Calculated properties

rhombohedral Lu$_{2}$S$_{3}$ (R-3m) (cell parameters taken from Sc$_{2}$S$_{3}$) was studied in r²SCAN+D3(BJ), where its median energy of the optical transitions equals 5.848 eV.

Within PBE0, orthorhombic Zn$_{2}$Cd$_{2}$S$_{2}$SeTe (Ama2) is found to have a median energy of the optical transitions of 6.847 eV.

Within TASK, orthorhombic Pb$_{3}$CdSe$_{4}$ (Amm2) (external pressure of 4 GPa) is found to have a median energy of the optical transitions of 3.885 eV.

trigonal SiC (P3m1) (+1.5% shear deformation between [11-20] and [0001]) was studied in mBJ, where its median energy of the optical transitions equals 8.421 eV.

Within TASK, cubic ordered Mg$_{0.75}$Cd$_{0.25}$S (P-43m) is found to have a median energy of the optical transitions of 8.980 eV.

Sr4PbSnS6 (C2/m) was studied in r²SCAN, where its median energy of the optical transitions equals 4.934 eV.

β-PbO (Pbcm) was studied in LAK, where its median energy of the optical transitions equals 5.312 eV.

monoclinic PbGe$_{3}$Te$_{4}$ (Pm) was studied in PBEsol (remark: doubtful: the cells may differ in a second way, such as a distortion that only some of them made, so their differences needn't come from the stated change), where its median energy of the optical transitions equals 1.672 eV.

Within PBEsol, tetragonal Sr$_{2}$Ca$_{2}$AsBiO (I4mm) (-3% biaxial strain parallel to (110)) is found to have a median energy of the optical transitions of 3.498 eV, an energy relative to the unstrained cell of 18.67 meV/atom and a mean in-plane stress, positive in tension of -3.964 GPa.

Within HLE17, orthorhombic B$_{4}$BiAsSb$_{2}$ (Amm2) (-1.6% biaxial strain parallel to (001)) is found to have a median energy of the optical transitions of 4.788 eV.

Within r²SCAN, monoclinic Na$_{4}$Y$_{2}$ScInS$_{8}$ (C2/m) (+3% biaxial strain parallel to (100)) is found to have a median energy of the optical transitions of 6.088 eV, an energy relative to the unstrained cell of 11.95 meV/atom and a mean in-plane stress, positive in tension of 2.812 GPa.

Kr (Fm-3m) (at 2 GPa) was studied in rVV10, where its median energy of the optical transitions equals 12.04 eV.

monoclinic Hf$_{4}$ZrTiN$_{4}$O$_{6}$ (Cm) (external pressure of 6 GPa) was studied in r²SCAN, where its median energy of the optical transitions equals 7.361 eV.

Within LAK, orthorhombic SrMgSn$_{2}$Se$_{4}$ (Cmmm) is found to have a median energy of the optical transitions of 2.359 eV.

tetragonal ordered Si$_{0.5}$Ge$_{0.5}$ (P-4m2) (biaxially strained by +1.5% in the (100) plane, cell otherwise fixed) was studied in PBEsol, where its median energy of the optical transitions equals 3.365 eV, its energy relative to the unstrained cell equals 5.909 meV/atom and its mean in-plane stress, positive in tension equals 2.870 GPa.

ScAl3N4 (P-43m) was studied in HSE06, where its median energy of the optical transitions equals 8.879 eV and its energy relative to the Amm2 order equals -8.544 meV/atom.

Within r²SCAN, rhombohedral AgAlS$_{2}$ (R3m) is found to have a median energy of the optical transitions of 6.344 eV.

tetragonal SNF (P-42$_{1}$c) (external pressure of 3 GPa) was studied in r²SCAN+D3(BJ), where its median energy of the optical transitions equals 8.836 eV.

Within PBEsol, cubic Li$_{6}$PO$_{5}$I (F-43m) is found to have a median energy of the optical transitions of 8.795 eV.

Within SCAN, cubic Be$_{6}$CdHgS$_{8}$ (F-43m) is found to have a median energy of the optical transitions of 7.251 eV.

HfOI2 (R3m) (at 1.5 GPa) was studied in r²SCAN+rVV10, where its median energy of the optical transitions equals 5.329 eV.

Within r²SCAN, CZGeS (Ama2, no. 40) ((001) in-plane biaxial strain of -3%) is found to have a median energy of the optical transitions of 5.041 eV, an energy relative to the unstrained cell of 11.24 meV/atom and a mean in-plane stress, positive in tension of -3.301 GPa.

tetragonal Pb$_{4}$GeS$_{5}$ (I4) (-2.4% biaxial strain parallel to (001)) was studied in r²SCAN, where its median energy of the optical transitions equals 3.200 eV, its energy relative to the unstrained cell equals 14.33 meV/atom and its mean in-plane stress, positive in tension equals -3.775 GPa.

Within rev-vdW-DF2, tetragonal Bi$_{4}$Ge$_{3}$O$_{12}$ (I4/mmm) (uniaxial [110] strain of +3%) is found to have a median energy of the optical transitions of 6.078 eV, an energy relative to the unstrained cell of 6.662 meV/atom and a uniaxial stress, positive in tension of 5.886 GPa.

Within HSE06, orthorhombic Bi$_{2}$O$_{2}$Se (Immm) (cell parameters taken from Bi$_{2}$O$_{2}$S) is found to have a median energy of the optical transitions of 4.631 eV.

Within PBEsol, orthorhombic HfTi$_{2}$SiO$_{8}$ (Pmmn) is found to have a median energy of the optical transitions of 6.342 eV.

Within PBEsol, Ge-III (+1.5% biaxial strain parallel to (100)) is found to have a median energy of the optical transitions of 1.941 eV, an energy relative to the unstrained cell of 3.794 meV/atom and a mean in-plane stress, positive in tension of 1.962 GPa.

hexagonal ZrS$_{2}$ (P6$_{3}$/mmc) was studied in r²SCAN+D3(BJ), where its median energy of the optical transitions equals 4.942 eV.

akimotoite (MgSiO3) (R-3) was studied in TASK, where its median energy of the optical transitions equals 16.41 eV.

Within PBEsol, cubic K$_{2}$CaPbI$_{6}$ (Fm-3m) is found to have a median energy of the optical transitions of 5.207 eV.

Within r²SCAN+D4, orthorhombic SeO$_{2}$ (Pmc2$_{1}$) (+1.5% biaxial strain parallel to (100)) is found to have a median energy of the optical transitions of 7.489 eV.

Within MS1, cubic TlSrF$_{3}$ (Pm-3m) is found to have a median energy of the optical transitions of 8.390 eV.